N12-SX gives Ba2HfS2Se2 (100) [I4/mmm, No. 139] (12.3 Å film) (remark: doubtful: it includes the strain energy of another functional's geometry) a γ_surf of 0.53 J/m2. PBEsol+DMFT gives BGaMn (110) [Cmmm, No. 65] (11.1 Å film) a largest paramagnetic-state d-shell local moment at long times of 2.446 μB and a maximum instantaneous local moment of a d shell of 2.899 μB. PBEsol gives LiLuTe2 [P-3m1, No. 164] a lowest zone-center optical phonon frequency (negative if imaginary) of 97.03 1/cm. HSE06 predicts that InS2Sc (11-20) [R-3m, No. 166] (5.5 Å film) has a γ_surf of 0.72 J/m2. HSEsol gives LaRu2Si2Y [P4mm, No. 99] a density of states N(E) averaged over approximately E_F ± 0.4 eV of 0.491 states/eV per atom. SCAN+rVV10 gives As5Sb3Te6 [Pm, No. 6] (remark: doubtful: it relaxed to a cell whose proportions differ from the given one's by over 8%) a calculated band gap of 0.00 eV. HSE06 predicts that AlCaGa2Pd4 [R-3m, No. 166] has a density of states N(E) averaged over approximately E_F ± 0.2 eV of 0.315 states/eV per atom. r2SCAN predicts that GePt4Sc2Si [Amm2, No. 38] has a density of states N(E) averaged over approximately E_F ± 0.4 eV of 0.282 states/eV per atom, a modulus of rigidity (Hill average) of 70.77 GPa, a Young's modulus E in the Hill approximation of 187.8 GPa, an enthalpy of mixing ΔH_mix from the Cmcm end members ScPt2Si and ScPt2Ge of 3.658 meV atom⁻¹, a Hill-averaged Poisson ratio of 0.327 and a polycrystalline longitudinal sound velocity of 4.707 km s⁻¹. HSE06 gives Ba3Rh (100) [Cmcm, No. 63] (10.6 Å film) (remark: doubtful: it includes the strain energy of another functional's geometry) a γ_surf of 0.46 J/m2. HSE06 predicts that AlBaCuSi2 (100) [I-4m2, No. 119] (8.7 Å film) has a density of states N(E) averaged over approximately E_F ± 0.2 eV of 0.259 states/eV per atom. SCAN+rVV10 predicts that La2TiIr4Ge3 [P-4m2] has a density of states N(E) averaged over approximately E_F ± 0.4 eV of 0.646 states/eV per atom. HSE06 gives a neutral Co-on-Fe antisite defect (Co_Fe) in BaCoFeP2 [I-4m2, No. 119] (25-atom cell, from the pure elements) (remark: doubtful: it includes the strain energy of another functional's geometry) a defect formation enthalpy ΔH_f of -0.60 eV. HSE06 predicts that a Ta atom occupying a Ti lattice site (Ta_Ti) in Fe2O5Ti [C2/c, No. 15] (1 in 4) has a calculated width of the largest electronic gap close to E_F of 2.669 eV, a calculated highest occupied to lowest unoccupied eigenvalue gap of 0.350 eV, a net spin magnetic moment per cell of 1 μB and a maximum local spin moment of 4.053 μB. Measurements on Fe2O5Ti (Cmcm) find a band gap of 2.2 eV (n-type). r2SCAN+D3(BJ) predicts that a neutral S-on-Se antisite defect (S_Se) in SSb4SeTe4 [R3m, No. 160] (40-atom cell) has an average nearest-neighbor outward relaxation at the defect site of -0.071 Å and a maximum host-atom displacement Δr_max of 0.165 Å. revTPSS predicts that Al substituting for Zn (site 2 of 2) in CdZnO2 [P2] (1 in 6) (remark: doubtful: it includes the strain energy of another functional's geometry) has a substitution energy of -4.05 eV. r2SCAN predicts that CsF3Sr [R-3c, No. 167] has a lattice parameter a of 6.746 Å and a c-axis lattice parameter of 16.33 Å.